## rock salt ScSe (space group Fm3̄m), +2% (001) biaxial strain, out-of-plane dimension fixed
DFT-PBEsol results
density of states within about 0.2 eV of the Fermi level: 0.631 states/eV per atom
mean Fermi velocity: 6.346 10⁵ m/s
energy relative to the unstrained cell: 11.57 meV/atom
mean in-plane stress, positive in tension: 4.406 GPa

## ZnAuY₂ (space group P4/mmm)
rMS-RPBEl results
density of states within about 0.2 eV of the Fermi level: 0.641 states/eV per atom
mean Fermi velocity: 4.259 10⁵ m/s

## Ru₂LaSiAs (space group I4mm), biaxially strained by +1% in the (001) plane
LAK results
density of states within about 0.2 eV of the Fermi level: 0.405 states/eV per atom
energy relative to the unstrained cell: 3.255 meV/atom
mean in-plane stress, positive in tension: 2.866 GPa

## AlAgZr (space group P6̄m2), +1.5% uniaxial deformation along [0001], cell otherwise fixed
BLYP results
density of states within about 0.2 eV of the Fermi level: 0.733 states/eV per atom
mean Fermi velocity: 3.337 10⁵ m/s
energy relative to the unstrained cell: 1.626 meV/atom
uniaxial stress, positive in tension: 1.708 GPa

## CoN (space group F-43m), at 9 GPa
WC results
density of states within about 0.2 eV of the Fermi level: 0.697 states/eV per atom
mean Fermi velocity: 5.088 10⁵ m/s

## BaO₄ (space group P2/m), lattice parameters set to CaO₄ values
r2SCAN+D3(BJ) results
density of states within about 0.2 eV of the Fermi level: 0.845 states/eV per atom

## AgYAs (space group P6̄m2), lattice parameters set to YPdAs values
WC results
density of states within about 0.2 eV of the Fermi level: 0.532 states/eV per atom
mean Fermi velocity: 4.587 10⁵ m/s

## rock salt InSe (space group Fm3̄m), biaxially strained by +2.25% in the (001) plane
vdW-DF3-opt2 results
density of states within about 0.2 eV of the Fermi level: 0.482 states/eV per atom
mean Fermi velocity: 8.175 10⁵ m/s

## Pt₂LaSi₂ (space group I4/mmm)
BEEF-vdW results
density of states within about 0.2 eV of the Fermi level: 0.595 states/eV per atom

## Pd₃Ca₂Si (space group R3̄m), biaxially strained by +1% in the (112̄0) plane
DFT-PBEsol results
density of states within about 0.2 eV of the Fermi level: 0.339 states/eV per atom
energy relative to the unstrained cell: 2.361 meV/atom
mean in-plane stress, positive in tension: 2.062 GPa

## MnMo₂Ta (space group Immm)
HISS results
density of states within about 0.2 eV of the Fermi level: 0.392 states/eV per atom
mean Fermi velocity: 7.551 10⁵ m/s

## Ga₂Zr₂La (space group I4/mmm)
MS-PBEl results
density of states within about 0.2 eV of the Fermi level: 1.163 states/eV per atom

## Cd₂Sr₂SiGe (space group P4mm), lattice parameters set to Sr₂Mg₂SiGe values
DFT (LDA) results
density of states within about 0.2 eV of the Fermi level: 0.213 states/eV per atom

## LaPt2Sn2 (space group I4/mmm)
MS-PBEl results
density of states within about 0.2 eV of the Fermi level: 0.410 states/eV per atom

## Ni₂Cu₃Ru (space group P3m1)
DFT-PBEsol results
density of states within about 0.2 eV of the Fermi level: 1.217 states/eV per atom
spin polarisation near the Fermi level: -42.83 %
shear modulus (Hill average): 68.11 GPa
Young's modulus (Hill average): 184.3 GPa
elastic constant C11: 316.2 GPa
elastic constant C12: 201.0 GPa

## IrB (space group I41md)
DFT-PBEsol results
density of states within about 0.2 eV of the Fermi level: 0.381 states/eV per atom
mean Fermi velocity: 3.439 10⁵ m/s
Drude plasma energy (mean over directions): 3.773 eV
Drude plasma energy (along c): 4.656 eV
resistivity times mean free path, ρλ (mean over directions): 16.27 10⁻¹⁶ Ω m²
resistivity times mean free path, ρλ (in the basal plane): 19.25 10⁻¹⁶ Ω m²

## AuYSi (space group P6₃mc)
DFT-r2SCAN results
density of states within about 0.2 eV of the Fermi level: 0.390 states/eV per atom

## AlWTi₂ (space group Fm3̄m)
rev-vdW-DF2 results
density of states within about 0.2 eV of the Fermi level: 0.700 states/eV per atom
mean Fermi velocity: 3.135 10⁵ m/s

## rhombohedral perovskite CuLaO₃, +2.4% strain applied along the [112̄0] axis
DFT-PBEsol results
density of states within about 0.2 eV of the Fermi level: 0.269 states/eV per atom
energy relative to the unstrained cell: 2.309 meV/atom
uniaxial stress, positive in tension: 3.457 GPa

## Ga₂CuIr₂FeTi₂ (space group P4̄m2)
MGGAC results
density of states within about 0.2 eV of the Fermi level: 0.357 states/eV per atom

## Ga₂Ag₂Ir₂TiHf (space group P4̄m2)
DFT-HSE06 results
density of states within about 0.2 eV of the Fermi level: 0.512 states/eV per atom

## HfTiNi6 (space group Cmmm)
DFT-HSE06 results
density of states within about 0.2 eV of the Fermi level: 0.361 states/eV per atom

## Co₄WTa (space group Cmmm)
AM05 results
density of states within about 0.2 eV of the Fermi level: 1.609 states/eV per atom
spin polarisation near the Fermi level: -60.82 %
largest spin moment on one atom: 0.640 μB

## Sc₄CNO₂ (space group I4/mmm)
r2SCAN+rVV10 results
density of states within about 0.2 eV of the Fermi level: 0.180 states/eV per atom

## W₃Ta (space group Immm)
DFT-HSE06 results
density of states within about 0.2 eV of the Fermi level: 0.301 states/eV per atom
mean Fermi velocity: 8.599 10⁵ m/s

## AlAuNb (space group P6̄m2)
DFT-PBEsol results
density of states within about 0.2 eV of the Fermi level: 0.648 states/eV per atom
mean Fermi velocity: 2.839 10⁵ m/s
Drude plasma energy (mean over directions): 3.186 eV
Drude plasma energy (in the basal plane): 3.335 eV
Drude plasma energy (along c): 2.865 eV
resistivity times mean free path, ρλ (mean over directions): 15.66 10⁻¹⁶ Ω m²

## W₅Nb₃ (space group C2)
DFT-r2SCAN results
density of states within about 0.2 eV of the Fermi level: 0.463 states/eV per atom

## GaCuNi₂ (space group P4/mmm), [110]–[001] shear strain: +4.5%
DFT-r2SCAN results
density of states within about 0.2 eV of the Fermi level: 0.318 states/eV per atom
energy relative to the unstrained cell: 9.127 meV/atom
shear stress: 5.699 GPa

## Mo2Cu (space group I4/mmm)
DFT-HSE06 results
density of states within about 0.2 eV of the Fermi level: 0.800 states/eV per atom
mean Fermi velocity: 3.657 10⁵ m/s

## Ir₅Cr (space group Cmmm)
r2SCAN+SOC results
density of states within about 0.2 eV of the Fermi level: 0.745 states/eV per atom
largest spin moment on one atom: 2.406 μB
largest orbital moment on one atom, in size: 0.077 μB

## Sn₂Ir₂Mg (space group P3̄m1)
r2SCAN+rVV10 results
density of states within about 0.2 eV of the Fermi level: 0.376 states/eV per atom

## ZnPSe (space group Pmn2₁), lattice parameters set to CoPSe values
DFT-PBEsol results
density of states within about 0.2 eV of the Fermi level: 0.318 states/eV per atom
Drude plasma energy (mean over directions): 5.976 eV
resistivity times mean free path, ρλ (mean over directions): 11.35 10⁻¹⁶ Ω m²